Computed values

Compound & Symmetry & System & Functional & Remark & Result \\
\hline
gaseous GeMe3(tBu) & - & name: (tert-butyl)trimethylgermane & binary-encounter-Bethe (BEB) theory on Hartree-Fock orbitals with an ωB97M-V threshold & not checked against measurements & σ_max (total electron-impact ionization) 22.9 Å²; electron energy at the peak of the ionisation cross section 72 eV \\
CH₃NC(CH₃)(O)NCH₃(a) → CH₃NC(CH₃)O(a) + CH₃N(a) on the nickel (111) surface & - & - & RPBE//rev-vdW-DF2 & not checked against measurements & ΔE_rxn (species adsorbed separately) -2.15 eV \\
amorphous InGaZnO₄ with 6.9 OH groups/nm² & - & C atom (in a molecule with no bond to the surface; bonded to 3 H and N; one of 2 alike) of intact adsorbed SiMe3(NMe2), surface coverage 0.86 nm⁻² & r²SCAN ΔSCF on r²SCAN+rVV10 geometries & its lab check passed, but had no case like this; one small patch, and a learned potential made the glass; the surface is metastable, as it has a lower form & C 1s XPS binding energy referred to the vacuum level of the surface before adsorption and calibrated to a single measured peak 290.54 eV \\
tetragonal (P42/nmc) HfO2 with Ce on 6.25% of the cation sites & - & clamped to the polar phase's (001) plane at -2% biaxial strain, in its own lowest orientation, one quasi-random Hf30Ce2O64 cell & r2SCAN & the same calculation in r2SCAN+rVV10 missed its lab check; functionals disagree widely & tr(ε^S)/3 (static, relative) 108.6; out-of-plane static dielectric constant at fixed strain, with the fourfold axis along the film normal 18.1; lowest principal static dielectric constant at constant strain 18.1; median principal value of the static relative permittivity tensor, constant strain 109.7; largest principal static relative permittivity ε^S 198.0 \\
Al-Lu compound Al₂Lu & Fd-3m & Al vacancy & r2SCAN & - & ΔV_rel, 192-site supercell -2.7 Å^3; distance from the vacancy to the nearest Al atom 2.66 Å \\
hydroxylated α-cristobalite SiO₂(101) (single silanols, 4.9 OH/nm²) & - & loss peak (mostly the O-H stretch of OH bonded to Si) in the infrared difference spectrum (after less before, reacting groups only, field normal to the surface, 20 cm-1 line width) of the step O-H* + SiH3(NiPr2) → O-SiH3* + HNiPr2, A_cell = 1.6 nm² & r²SCAN+rVV10 & not checked against measurements; the product may have lower forms & infrared (IR) absorption intensity lost per simulation cell, as for one line of the same height 6.7 km/mol \\
gas-phase dissociation InMe(PH3) → InMe + PH3 & - & - & B2GP-PLYP-D3(BJ)//ωB97X-D3(BJ) & not checked against measurements & dissociation energy at 0 K 0.18 eV \\
gaseous HfCl4(NCMe)⁻ & - & doublet, anion of: (acetonitrile)tetrachlorohafnium & ωB97X-D3(BJ) & - & shortest central atom–ligand distance d(Hf–Cl) 2.381 Å; longest Hf–Cl distance from the central atom to a ligand 2.448 Å; Hf–N distance 2.090 Å; minimum Cl-Hf-Cl angle 89 degrees; largest ∠Cl–Hf–Cl 132 degrees; min ∠Cl-Hf-N 86 degrees \\
reaction 2 NiCp2(g) + Si2H6(g) → Ni2Si(s) + cyclo[CH(SiH3)CHCHCHCH](g) + 3 CpH(g) & - & - & optB88-vdW//rev-vdW-DF2 & this method missed its lab check, putting depositions too far uphill & E_elec(products) − E_elec(reactants) -3.57 eV; ΔG_rxn (200 °C, each gas at 1 bar) -4.05 eV; ΔG_rxn (300 °C, each gas at 1 bar) -4.18 eV; ΔG_rxn (400 °C, each gas at 1 bar) -4.30 eV \\
gaseous ICN & - & name: cyanogen iodide & ωB97M-V//ωB97X-D3(BJ) & - & I 5p character of the added electron's orbital in the geometry-optimised anion 58 %; C 2s character of the added electron's orbital in the geometry-optimised anion 22 %; C 2p character of the added electron's orbital in the geometry-optimised anion 10 %; excess-electron MO fraction outside the free atoms' occupied AO shells (optimized anion) 6 %; RMS radius of the excess-electron orbital in the relaxed anion 1.9 Å \\
O vacancy in amorphous In–Zn–O with a cation ratio In:Zn of 1:3 & - & 153-atom model no. 4, EF = E_CBM, chemical potential from ½O₂ & HSE06 & a learned potential made the glass; not checked against measurements & formation energy at the most stable site in charge state +2 2.14 eV; formation energy at the most stable site in charge state 0 2.56 eV \\
sp²-bonded amorphous BN & - & reaction B-N + H2 → B-H + H-N of one molecule with one B-N bond, scission of a representative 1.45 Å bond, with 3 N around the attacked boron and 3 B around the leaving nitrogen, whose other bonds lie 116° and 130° from it & transition-state theory on r²SCAN+rVV10 & not checked against measurements; the glass is a bond-switching model; the attacked bond doesn't fully break; no tunnelling or back reaction & base-10 logarithm of the ZPE-inclusive rate prefactor in s⁻¹ at 900 °C 12.5 \\
vanadium-substituted Se site in free-standing monolayer 2H-WSe₂ & - & - & HSE06 & may be a broken-symmetry spin state; such sites, shapes and spins missed their lab check & total spin magnetization for charge state +1 2 Bohr magnetons; total spin magnetization for charge state 0 1 Bohr magnetons; total spin magnetization for charge state -1 2 Bohr magnetons \\
amorphous Si3N4 with 4.3 NH2 and 4.3 NH per nm² & - & reaction [C6H4S]H* + RuO4 → [C6H4S]ORuO2(OH)* at a full inhibitor layer of benzenethiol (bound by PhSH + NH2* → C6H5S* + NH3; 3.4 per nm²), 1.16 nm² cell, gas at 10 Pa & transition-state theory on r²SCAN+rVV10 & not checked against measurements; its edge-sharing tetrahedra may be unusually reactive; one patch of a glass that a learned potential made; the slab has a lower form; with estimated vibrations & log10(r_net / s⁻¹) per site at 150 °C, competing reactions neglected -4.3; log10(r_net / s⁻¹) per site at 250 °C, competing reactions neglected -3.4; log10(r_net / s⁻¹) per site at 350 °C, competing reactions neglected -2.7 \\
gas-phase dissociation Co(NH2)(chd) → Co(chd) + NH2 & - & chd: 1,3-cyclohexadiene & B2GP-PLYP-D3(BJ)//ωB97X-D3(BJ) & not checked against measurements; a ground state's spin is unsure; spin-contaminated & dissociation energy at 0 K 3.52 eV \\
the gas-phase dissociative ionization e⁻ + Ir(dmae) → Ir + dmae⁺ (rearranged) + 2 e⁻ & - & dmae: 2-dimethylaminoethoxo & r²SCAN-D4//ωB97X-D3(BJ) & not checked against measurements & thermodynamic energy threshold E_thr at 0 K 8.48 eV \\